DFT results

tetragonal Ba<sub>2</sub>CuGa<sub>3</sub>Ge<sub>4</sub> (P-4m2), neutral Ge<sub>Ga</sub> center (5-fold site), supercell size: 30 atoms | r2SCAN | average nearest-neighbor outward relaxation at the defect site 0.026 Å | largest host-atom relaxation distance 0.045 Å
hexagonal YPt<sub>3</sub>Ni<sub>2</sub> (P6/mmm), neutral V<sub>Ni</sub> center, supercell size: 36 atoms | r2SCAN | average nearest-neighbor outward relaxation at the defect site -0.031 Å | largest host-atom relaxation distance 0.103 Å
A-site-ordered perovskite AgCu<sub>3</sub>V<sub>4</sub>O<sub>12</sub>, neutral v<sub>O</sub> center, supercell size: 40 atoms | r2SCAN | average nearest-neighbor outward relaxation at the defect site 0.093 Å | largest host-atom relaxation distance 0.167 Å
tetragonal Ba<sub>4</sub>SbTe<sub>2</sub>Br (I4/mmm), neutral Sb<sub>Te</sub> center, supercell size: 40 atoms | r2SCAN | average nearest-neighbor outward relaxation at the defect site -0.057 Å | largest host-atom relaxation distance 0.067 Å